DFT results

compound  space group  system  method  remark  electron effective mass [m_e]
Li₂O₇Si₃  Pbcm, #57  +1.6% [100] uniaxial strain, lateral dimensions fixed  r²SCAN  -  0.55
Sn₂SrTe₃  Immm, #71  -  EV93  -  0.13
ordered Mg₀.₅Cd₀.₅GeO₂  Pmm2, #25  -  r²SCAN+D3(BJ)  doubtful  1.22
C₂H₆Hg  P2₁/c, #14  -  HSE06+D3  doubtful  1.04
Cl₃Na  R3̄m, #166  -1% uniaxial strain parallel to [11̄00]  MS1  doubtful: the cells may differ in a second way, such as a distortion that only some of them made, so their differences needn't come from the stated change  0.76
Mg₂O₆SbY  R3, #146  sheared by +1.2% between the [0001] and [11̄00] axes  r²SCAN  -  0.46
GeH8  I-4m2  at 1 GPa  HSE06+D3  -  1.15
RuO4  C2/c  -2% biaxial strain in the (100) plane  HSE06+D3(BJ)  -  2.12